Calculations on a 2D sheet of gallium monosulfide (isotropic in-plane strain of +4.5%) with LDA yield an electron affinity of 5.0 eV. With GGA-PBEsol, we obtain for a sheet of Sn2ZrS6 an electron affinity of 5.9 eV. Calculations on a 2D sheet of NbReS4 with GGA-PBE yield an electron affinity of 4.5 eV. Calculations on a sheet of CoCl2 (-0.75% uniaxial strain along a shortest lattice vector) with PW91 yield an electron affinity of 6.1 eV. With PW91, we obtain for a 2D sheet of GeSb2Se2Te2 (remark: doubtful) an electron affinity of 5.0 eV. Calculations on a sheet of WMoTe4 (+0.8% biaxial strain in its plane) with r²SCAN yield an electron affinity of 3.9 eV. Calculations on a 2D sheet of Hf3S4Se2 (isotropic in-plane strain of -1.5%) with GGA-PBEsol yield an electron affinity of 5.1 eV. Calculations on a 2D sheet of molybdenum(IV) telluride with LDA yield an electron affinity of 3.9 eV.